Hf3TiC2S2 in P-3m1, P-3m1-ordered, unlike-pair fraction 20%
functional: r²SCAN
formation energy: -1.52 eV per atom

Na2AuGaF6 in C2/m
functional: PET-MAD-S 1.6 (machine-learned potential)
formation energy: -2.51 eV per atom

NaBaTiBiO6 in F-43m
functional: HSE06
formation energy: -2.14 eV per atom

Rb2SnPo2 in Ibam
functional: N12
remark: doubtful: it includes the strain energy of another functional's geometry
formation energy: -0.51 eV per atom

La6InGe2 in P-62m
functional: vdW-DF3-opt1
remark: doubtful: it includes the strain energy of another functional's geometry
formation energy: -0.55 eV per atom

VZrPtSe6 in P3m1
functional: SevenNet-0 (machine-learned potential)
remark: doubtful: it includes the strain energy of another functional's geometry
formation energy: -0.76 eV per atom

La3Au3Sb2AsH3 in R3
functional: r²SCAN
formation energy: -0.88 eV per atom

Fe3Co3Cu4 in P3m1
functional: MACE-MPA-0 (machine-learned potential)
formation energy: 0.09 eV per atom